Calculated properties

Crystal & Case & Functional & Remark & Infrared intensity (per cell, field normal to the surface) [km/mol] \\
\hline
α-cristobalite SiO₂(101) with a single-silanol density of 4.9 nm⁻² & band of the bend of OH bonded to Si (mixed with the Si-O stretch of OH bonded to Si; one mode per cell) at the reacting site after the step O-HfCl3* + H2Se → O-HfCl2(SeH)* + HCl (earlier: HfCl4 binds at O-H and loses Cl as HCl), 1.6 nm² supercell & HSE06-D3(BJ) & not checked against measurements; the product may have lower forms & 1.4 \\